Simulation summary

| crystal | space group | system | functional | result |
|---|---|---|---|---|
| GaAgPt2 | I4/mmm, #139 | - | WC | mean density of states in a window of roughly ±0.2 eV centred on EF 0.260 states/eV per atom; Fermi-surface average of vF 9.915 10⁵ m/s |
| SnSi3 | Pmma, #51 | uniaxial [001] strain of -1% | rSCAN | mean density of states in a window of roughly ±0.2 eV centred on EF 0.087 states/eV per atom |